DFT results

PBEsol on HSE06 geometries run on wurtzite AlN, substitutional molybdenum on the aluminum site, charge +2, spin 1/2, about Cs symmetry, nucleus: Mo with 4 N at 1.88 to 1.95 Å, part of the defect and with the most spin (remark: transition-metal guests' couplings missed their lab check; the orbital term is left out, and may be large) finished: ⁹⁵Mo Fermi-contact hyperfine constant = 49.8 MHz, anisotropic ⁹⁵Mo hyperfine constant b (A∥ = a + 2b) = 29.4 MHz